First-principles data

[r2SCAN + T-matrix and Boltzmann transport] wurtzite zinc(II) oxide (space group P6_3mc), substitutional phosphorus on the oxygen site (P_{O}), charge state q = 0, spin S = 1/2, defect density 1×10²⁰ cm⁻³ (remark: this method missed its lab check; leaves out scattering by the defect's spin or reorientation; the change in the bonds probably reaches beyond the atoms calculated): mean phonon-defect scattering rate at 1.5 THz (mass perturbation only) = 0.044 ns⁻¹, mean phonon-defect scattering rate at 2 THz (mass perturbation only) = 0.15 ns⁻¹, mean phonon-defect scattering rate at 3 THz (mass perturbation only) = 1.1 ns⁻¹, mean phonon-defect scattering rate at 4 THz (mass perturbation only) = 0.86 ns⁻¹
[HSE06 (partly with r2SCAN force constants) + T-matrix and Boltzmann transport] wurtzite AlN (space group P63mc), Zr on Al's site, charge +1, no free-carrier scattering, 1e20 defects/cm³ (remark: the same calculation in r2SCAN missed its lab check on dopants that give free carriers): mean phonon-defect scattering rate at 2 THz (mass perturbation only) = 0.84 ns⁻¹, mean phonon-defect scattering rate at 3 THz (mass perturbation only) = 6.2 ns⁻¹, mean phonon-defect scattering rate at 4 THz (mass perturbation only) = 40 ns⁻¹, mean phonon-defect scattering rate at 6 THz (mass perturbation only) = 190 ns⁻¹, mean phonon-defect scattering rate at 8 THz (mass perturbation only) = 60 ns⁻¹, mean phonon-defect scattering rate at 12 THz (mass perturbation only) = 63 ns⁻¹
[HSE06 (partly with r2SCAN force constants) + T-matrix and Boltzmann transport] sapphire (aluminium oxide), substitutional gallium on the aluminum site (Ga_{Al}), neutral point defects, number density 1·10²⁰ cm⁻³ (remark: the same calculation in r2SCAN missed its lab check): mean phonon-defect scattering rate at 2 THz (mass perturbation only) = 0.21 ns⁻¹, mean phonon-defect scattering rate at 3 THz (mass perturbation only) = 1.4 ns⁻¹, mean phonon-defect scattering rate at 4 THz (mass perturbation only) = 7.1 ns⁻¹, mean phonon-defect scattering rate at 6 THz (mass perturbation only) = 130 ns⁻¹, mean phonon-defect scattering rate at 8 THz (mass perturbation only) = 83 ns⁻¹, mean phonon-defect scattering rate at 12 THz (mass perturbation only) = 37 ns⁻¹
[PBEsol (partly with r2SCAN force constants) + T-matrix and Boltzmann transport] rhombohedral ZnInGaO4 (indium gallium zinc oxide) (space group R3m), substitutional arsenic on the indium site (As_{In}), modeled as ordered, uncharged defects at 1E20/cm³ (remark: the same calculation in r2SCAN missed its lab check; the real, disordered material conducts heat much less well): mean phonon-defect scattering rate at 0.5 THz (mass perturbation only) = 0.0020 ns⁻¹, mean phonon-defect scattering rate at 1 THz (mass perturbation only) = 0.031 ns⁻¹, mean phonon-defect scattering rate at 1.5 THz (mass perturbation only) = 0.17 ns⁻¹, mean phonon-defect scattering rate at 2 THz (mass perturbation only) = 0.44 ns⁻¹, mean phonon-defect scattering rate at 3 THz (mass perturbation only) = 8.7 ns⁻¹, mean phonon-defect scattering rate at 4 THz (mass perturbation only) = 11 ns⁻¹
[PBEsol (partly with r2SCAN force constants) + T-matrix and Boltzmann transport] 4H-silicon carbide, substitutional lithium on the carbon site (Li_{C}), 4H, C k site, +3 charge state, off-center Li, resembling a vacancy–interstitial pair, free-carrier scattering neglected, defect concentration 1×10²⁰ cm⁻³ (remark: the same calculation in r2SCAN missed its lab check on dopants that give free carriers; from a small supercell, whose images affect the defect strongly): mean phonon-defect scattering rate at 2 THz (mass perturbation only) = 0.0026 ns⁻¹, mean phonon-defect scattering rate at 3 THz (mass perturbation only) = 0.013 ns⁻¹, mean phonon-defect scattering rate at 4 THz (mass perturbation only) = 0.042 ns⁻¹, mean phonon-defect scattering rate at 6 THz (mass perturbation only) = 0.23 ns⁻¹, mean phonon-defect scattering rate at 8 THz (mass perturbation only) = 0.92 ns⁻¹, mean phonon-defect scattering rate at 12 THz (mass perturbation only) = 1.3 ns⁻¹
[HSE06 (partly with r2SCAN force constants) + T-matrix and Boltzmann transport] β-Si3N4 (space group P63/m), Ga on Si's site, charge -1, no free-carrier scattering, 1e20 defects/cm³ (remark: the same calculation in r2SCAN missed its lab check on dopants that give free carriers; this method makes the pure crystal's conductivity far too high): mean phonon-defect scattering rate at 2 THz (mass perturbation only) = 0.32 ns⁻¹, mean phonon-defect scattering rate at 3 THz (mass perturbation only) = 2.5 ns⁻¹, mean phonon-defect scattering rate at 4 THz (mass perturbation only) = 7.7 ns⁻¹, mean phonon-defect scattering rate at 6 THz (mass perturbation only) = 74 ns⁻¹, mean phonon-defect scattering rate at 8 THz (mass perturbation only) = 71 ns⁻¹, mean phonon-defect scattering rate at 12 THz (mass perturbation only) = 48 ns⁻¹
[PBEsol (partly with r2SCAN force constants) + T-matrix and Boltzmann transport] α-Ga2O3 (space group R-3c), C on O's site, charge +4, C relaxed off the site, like an interstitial beside a vacancy, no free-carrier scattering, 1e20 defects/cm³ (remark: the same calculation in r2SCAN missed its lab check on dopants that give free carriers): mean phonon-defect scattering rate at 1.5 THz (mass perturbation only) = 0.00078 ns⁻¹, mean phonon-defect scattering rate at 2 THz (mass perturbation only) = 0.0023 ns⁻¹, mean phonon-defect scattering rate at 3 THz (mass perturbation only) = 0.010 ns⁻¹, mean phonon-defect scattering rate at 4 THz (mass perturbation only) = 0.020 ns⁻¹, mean phonon-defect scattering rate at 6 THz (mass perturbation only) = 0.016 ns⁻¹, mean phonon-defect scattering rate at 8 THz (mass perturbation only) = 0.70 ns⁻¹
[r2SCAN + T-matrix and Boltzmann transport] cassiterite (stannic oxide), substitutional niobium on the tin site (Nb_{Sn}), charge +1, defect conc. 1E20 cm-3, w/o free-carrier scattering (remark: this method missed its lab check on dopants that give free carriers; the change in the bonds probably reaches beyond the atoms calculated): mean phonon-defect scattering rate at 1.5 THz (mass perturbation only) = 0.039 ns⁻¹, mean phonon-defect scattering rate at 2 THz (mass perturbation only) = 0.14 ns⁻¹, mean phonon-defect scattering rate at 3 THz (mass perturbation only) = 1.1 ns⁻¹, mean phonon-defect scattering rate at 4 THz (mass perturbation only) = 6.9 ns⁻¹, mean phonon-defect scattering rate at 6 THz (mass perturbation only) = 9.6 ns⁻¹, mean phonon-defect scattering rate at 8 THz (mass perturbation only) = 5.9 ns⁻¹
[HSE06 (partly with r2SCAN force constants) + T-matrix and Boltzmann transport] cubic MgO (magnesia) (space group Fm-3m), substitutional chromium on the magnesium site (Cr_{Mg}), 1 × 10^20 defects per cm^3, each with charge +1 and 3 unpaired electrons, no phonon scattering by free carriers (remark: the same calculation in r2SCAN missed its lab check on dopants that give free carriers; leaves out scattering by the defect's spin or reorientation): mean phonon-defect scattering rate at 2 THz (mass perturbation only) = 0.14 ns⁻¹, mean phonon-defect scattering rate at 3 THz (mass perturbation only) = 0.90 ns⁻¹, mean phonon-defect scattering rate at 4 THz (mass perturbation only) = 4.4 ns⁻¹, mean phonon-defect scattering rate at 6 THz (mass perturbation only) = 89 ns⁻¹, mean phonon-defect scattering rate at 8 THz (mass perturbation only) = 44 ns⁻¹, mean phonon-defect scattering rate at 12 THz (mass perturbation only) = 16 ns⁻¹
[HSE06 (partly with r2SCAN force constants) + T-matrix and Boltzmann transport] zinc-blende GaAs (space group F-43m), P on Ga's site, charge +1, 1 unpaired electron, no free-carrier scattering, 1e20 defects/cm³ (remark: the same calculation in r2SCAN missed its lab check on dopants that give free carriers; leaves out scattering by the defect's spin or reorientation; from a small supercell, whose images affect the defect strongly): mean phonon-defect scattering rate at 0.5 THz (mass perturbation only) = 0.0032 ns⁻¹, mean phonon-defect scattering rate at 1 THz (mass perturbation only) = 0.057 ns⁻¹, mean phonon-defect scattering rate at 1.5 THz (mass perturbation only) = 0.38 ns⁻¹, mean phonon-defect scattering rate at 2 THz (mass perturbation only) = 2.3 ns⁻¹, mean phonon-defect scattering rate at 3 THz (mass perturbation only) = 18 ns⁻¹, mean phonon-defect scattering rate at 4 THz (mass perturbation only) = 3.6 ns⁻¹
[PBEsol (partly with r2SCAN force constants) + T-matrix and Boltzmann transport] diamond cubic silicon, substitutional arsenic (As_{Si}), charge +1, defect conc. 1E20 cm-3, w/o free-carrier scattering (remark: the same calculation in r2SCAN missed its lab check on dopants that give free carriers): mean phonon-defect scattering rate at 1 THz (mass perturbation only) = 0.10 ns⁻¹, mean phonon-defect scattering rate at 1.5 THz (mass perturbation only) = 0.64 ns⁻¹, mean phonon-defect scattering rate at 2 THz (mass perturbation only) = 3.0 ns⁻¹, mean phonon-defect scattering rate at 3 THz (mass perturbation only) = 86 ns⁻¹, mean phonon-defect scattering rate at 4 THz (mass perturbation only) = 52 ns⁻¹, mean phonon-defect scattering rate at 6 THz (mass perturbation only) = 34 ns⁻¹
[HSE06 (partly with r2SCAN force constants) + T-matrix and Boltzmann transport] bixbyite indium sesquioxide (space group Ia-3), substitutional chlorine on the oxygen site (Cl_{O}), charge +1, defect conc. 1E20 cm-3, w/o free-carrier scattering (remark: the same calculation in r2SCAN missed its lab check on dopants that give free carriers): mean phonon-defect scattering rate at 0.5 THz (mass perturbation only) = 0.00042 ns⁻¹, mean phonon-defect scattering rate at 1 THz (mass perturbation only) = 0.0064 ns⁻¹, mean phonon-defect scattering rate at 1.5 THz (mass perturbation only) = 0.032 ns⁻¹, mean phonon-defect scattering rate at 2 THz (mass perturbation only) = 0.10 ns⁻¹, mean phonon-defect scattering rate at 3 THz (mass perturbation only) = 0.41 ns⁻¹, mean phonon-defect scattering rate at 4 THz (mass perturbation only) = 0.52 ns⁻¹
[r2SCAN + T-matrix and Boltzmann transport] zinc-blende BP (space group F-43m), Al on B's site, neutral, 1e20 defects/cm³ (remark: this method missed its lab check): mean phonon-defect scattering rate at 1.5 THz (mass perturbation only) = 0.0096 ns⁻¹, mean phonon-defect scattering rate at 2 THz (mass perturbation only) = 0.031 ns⁻¹, mean phonon-defect scattering rate at 3 THz (mass perturbation only) = 0.18 ns⁻¹, mean phonon-defect scattering rate at 4 THz (mass perturbation only) = 0.68 ns⁻¹, mean phonon-defect scattering rate at 6 THz (mass perturbation only) = 7.1 ns⁻¹, mean phonon-defect scattering rate at 8 THz (mass perturbation only) = 24 ns⁻¹
[HSE06 (partly with r2SCAN force constants) + T-matrix and Boltzmann transport] diamond-cubic Ge (space group Fd-3m), Pb on Ge's site, neutral, 1e20 defects/cm³ (remark: the same calculation in r2SCAN missed its lab check): mean phonon-defect scattering rate at 0.5 THz (mass perturbation only) = 0.039 ns⁻¹, mean phonon-defect scattering rate at 1 THz (mass perturbation only) = 0.92 ns⁻¹, mean phonon-defect scattering rate at 1.5 THz (mass perturbation only) = 14 ns⁻¹, mean phonon-defect scattering rate at 2 THz (mass perturbation only) = 74 ns⁻¹, mean phonon-defect scattering rate at 3 THz (mass perturbation only) = 25 ns⁻¹, mean phonon-defect scattering rate at 4 THz (mass perturbation only) = 11 ns⁻¹
[HSE06 (partly with r2SCAN force constants) + T-matrix and Boltzmann transport] zinc-blende indium(III) arsenide (space group F-43m), substitutional boron on the indium site (B_{In}), neutral point defects, number density 1·10²⁰ cm⁻³ (remark: the same calculation in r2SCAN missed its lab check): mean phonon-defect scattering rate at 0.5 THz (mass perturbation only) = 0.043 ns⁻¹, mean phonon-defect scattering rate at 1 THz (mass perturbation only) = 0.82 ns⁻¹, mean phonon-defect scattering rate at 1.5 THz (mass perturbation only) = 7.0 ns⁻¹, mean phonon-defect scattering rate at 2 THz (mass perturbation only) = 44 ns⁻¹
[r2SCAN + T-matrix and Boltzmann transport] monoclinic zirconium oxide (space group P2_1/c), substitutional fluorine on the oxygen site (F_{O}), threefold-coordinated O site, +1 charge state, free-carrier scattering neglected, defect concentration 1×10²⁰ cm⁻³ (remark: this method missed its lab check on dopants that give free carriers; the host's anharmonic force constants fit less well than usual): mean phonon-defect scattering rate at 1.5 THz (mass perturbation only) = 0.00069 ns⁻¹, mean phonon-defect scattering rate at 2 THz (mass perturbation only) = 0.0024 ns⁻¹, mean phonon-defect scattering rate at 3 THz (mass perturbation only) = 0.024 ns⁻¹, mean phonon-defect scattering rate at 4 THz (mass perturbation only) = 0.33 ns⁻¹, mean phonon-defect scattering rate at 6 THz (mass perturbation only) = 1.7 ns⁻¹, mean phonon-defect scattering rate at 8 THz (mass perturbation only) = 3.6 ns⁻¹
[PBEsol (partly with r2SCAN force constants) + T-matrix and Boltzmann transport] zinc-blende Ge0.5Si0.5, substitutional bismuth on the silicon site (Bi_{Si}), ordered structure, +1 charge state, defect concentration 1×10²⁰ cm⁻³, electron-phonon scattering neglected (remark: the same calculation in r2SCAN missed its lab check on dopants that give free carriers; from a small supercell, whose images affect the defect strongly; the real, disordered material conducts heat much less well): mean phonon-defect scattering rate at 0.5 THz (mass perturbation only) = 0.082 ns⁻¹, mean phonon-defect scattering rate at 1 THz (mass perturbation only) = 2.1 ns⁻¹, mean phonon-defect scattering rate at 1.5 THz (mass perturbation only) = 35 ns⁻¹, mean phonon-defect scattering rate at 2 THz (mass perturbation only) = 190 ns⁻¹, mean phonon-defect scattering rate at 3 THz (mass perturbation only) = 33 ns⁻¹, mean phonon-defect scattering rate at 4 THz (mass perturbation only) = 36 ns⁻¹
[HSE06 (partly with r2SCAN force constants) + T-matrix and Boltzmann transport] zinc-blende aluminium phosphide (space group F-43m), substitutional chlorine on the phosphorus site (Cl_{P}), charge +2, defect conc. 1E20 cm-3, w/o free-carrier scattering (remark: the same calculation in r2SCAN missed its lab check on dopants that give free carriers): mean phonon-defect scattering rate at 1 THz (mass perturbation only) = 0.00094 ns⁻¹, mean phonon-defect scattering rate at 1.5 THz (mass perturbation only) = 0.0052 ns⁻¹, mean phonon-defect scattering rate at 2 THz (mass perturbation only) = 0.019 ns⁻¹, mean phonon-defect scattering rate at 3 THz (mass perturbation only) = 0.17 ns⁻¹, mean phonon-defect scattering rate at 4 THz (mass perturbation only) = 0.85 ns⁻¹, mean phonon-defect scattering rate at 6 THz (mass perturbation only) = 0.90 ns⁻¹
[r2SCAN + T-matrix and Boltzmann transport] 3C-gallium(III) phosphide, substitutional arsenic on the gallium site (As_{Ga}), charge +2, defect conc. 1E20 cm-3, w/o free-carrier scattering (remark: this method missed its lab check on dopants that give free carriers): mean phonon-defect scattering rate at 0.5 THz (mass perturbation only) = 5.1e-05 ns⁻¹, mean phonon-defect scattering rate at 1 THz (mass perturbation only) = 0.00094 ns⁻¹, mean phonon-defect scattering rate at 1.5 THz (mass perturbation only) = 0.0061 ns⁻¹, mean phonon-defect scattering rate at 2 THz (mass perturbation only) = 0.031 ns⁻¹, mean phonon-defect scattering rate at 3 THz (mass perturbation only) = 0.54 ns⁻¹
[r2SCAN + T-matrix and Boltzmann transport] C (space group Fd-3m), Cl on C's site, charge +2, 1 unpaired electron, no free-carrier scattering, 1e20 defects/cm³ (remark: this method missed its lab check on dopants that give free carriers; leaves out scattering by the defect's spin or reorientation): mean phonon-defect scattering rate at 4 THz (mass perturbation only) = 0.18 ns⁻¹, mean phonon-defect scattering rate at 6 THz (mass perturbation only) = 1.1 ns⁻¹, mean phonon-defect scattering rate at 8 THz (mass perturbation only) = 5.0 ns⁻¹, mean phonon-defect scattering rate at 12 THz (mass perturbation only) = 82 ns⁻¹, mean phonon-defect scattering rate at 16 THz (mass perturbation only) = 140 ns⁻¹, mean phonon-defect scattering rate at 24 THz (mass perturbation only) = 68 ns⁻¹
[HSE06 (partly with r2SCAN force constants) + T-matrix and Boltzmann transport] zinc-blende indium(III) phosphide, substitutional carbon on the phosphorus site (C_{P}), charge -1, defect conc. 1E20 cm-3, w/o free-carrier scattering (remark: the same calculation in r2SCAN missed its lab check on dopants that give free carriers): mean phonon-defect scattering rate at 0.5 THz (mass perturbation only) = 0.0012 ns⁻¹, mean phonon-defect scattering rate at 1 THz (mass perturbation only) = 0.023 ns⁻¹, mean phonon-defect scattering rate at 1.5 THz (mass perturbation only) = 0.17 ns⁻¹, mean phonon-defect scattering rate at 2 THz (mass perturbation only) = 0.93 ns⁻¹, mean phonon-defect scattering rate at 3 THz (mass perturbation only) = 0.89 ns⁻¹
[HSE06 (partly with r2SCAN force constants) + T-matrix and Boltzmann transport] cubic BN (boron nitride) (space group F-43m), substitutional carbon on the boron site (C_{B}), charge state q = 0, spin S = 1/2, defect density 1×10²⁰ cm⁻³ (remark: the same calculation in r2SCAN missed its lab check; leaves out scattering by the defect's spin or reorientation): mean phonon-defect scattering rate at 3 THz (mass perturbation only) = 0.00020 ns⁻¹, mean phonon-defect scattering rate at 4 THz (mass perturbation only) = 0.00064 ns⁻¹, mean phonon-defect scattering rate at 6 THz (mass perturbation only) = 0.0035 ns⁻¹, mean phonon-defect scattering rate at 8 THz (mass perturbation only) = 0.012 ns⁻¹, mean phonon-defect scattering rate at 12 THz (mass perturbation only) = 0.085 ns⁻¹, mean phonon-defect scattering rate at 16 THz (mass perturbation only) = 0.45 ns⁻¹
[PBEsol (partly with r2SCAN force constants) + T-matrix and Boltzmann transport] cubic boron arsenide (space group F-43m), substitutional molybdenum on the boron site (Mo_{B}), 1 × 10^20 defects per cm^3, each with charge +1 and 2 unpaired electrons, no phonon scattering by free carriers (remark: the same calculation in r2SCAN missed its lab check on dopants that give free carriers; leaves out scattering by the defect's spin or reorientation; from a small supercell, whose images affect the defect strongly): mean phonon-defect scattering rate at 1.5 THz (mass perturbation only) = 0.40 ns⁻¹, mean phonon-defect scattering rate at 2 THz (mass perturbation only) = 1.6 ns⁻¹, mean phonon-defect scattering rate at 3 THz (mass perturbation only) = 20 ns⁻¹, mean phonon-defect scattering rate at 4 THz (mass perturbation only) = 82 ns⁻¹, mean phonon-defect scattering rate at 6 THz (mass perturbation only) = 26 ns⁻¹, mean phonon-defect scattering rate at 8 THz (mass perturbation only) = 26 ns⁻¹